Q: What does HSE06 give for the Ti5As2S(100) surface [Pbam] (10.2-Å-thick slab)?
A: The near-Fermi-level density of states (DOS, window half-width ≈ 0.2 eV) is 0.391 states/eV per atom.

Task: estimate the PBEsol result for a (100)-oriented slab of YRh2Ga2 (~8 Å thick, indexed on the ordered crystal's axes, outermost Ga replaced by Zn).
Answer: near-Fermi-level density of states (DOS, window half-width ≈ 0.2 eV) 0.490 states/eV per atom

Task: estimate the BEEF-vdW result for the (110) surface of Ag2CuIn4 [C2/m] (12.2 Å film) (remark: doubtful).
Answer: near-Fermi-level density of states (DOS, window half-width ≈ 0.2 eV) 0.439 states/eV per atom

Task: estimate the PBEsol result for the PdAuIn2(110) surface [Fm-3m] (11.7-Å-thick slab) (remark: doubtful).
Answer: near-Fermi-level density of states (DOS, window half-width ≈ 0.2 eV) 0.313 states/eV per atom